Task: estimate the HSE06 (partly with r2SCAN force constants) + T-matrix and Boltzmann transport result for La incorporated on the Si sublattice in 4H-SiC (polytype 4H, cubic (k) Si site, charge state -1, N_def = 1E20 cm^-3, carrier scattering of phonons omitted) (remark: the same calculation in r2SCAN missed its lab check on dopants that give free carriers; the defect's scattering is probably a little low; from a small supercell, whose images affect the defect strongly).
Answer: mean phonon-defect scattering rate from the force-constant change alone (2 THz) 1.0 ns⁻¹, mean phonon-defect scattering rate from the force-constant change alone (3 THz) 7.7 ns⁻¹, mean phonon-defect scattering rate from the force-constant change alone (4 THz) 68 ns⁻¹, mean phonon-defect scattering rate from the force-constant change alone (6 THz) 260 ns⁻¹, mean phonon-defect scattering rate from the force-constant change alone (8 THz) 130 ns⁻¹ and mean phonon-defect scattering rate from the force-constant change alone (12 THz) 67 ns⁻¹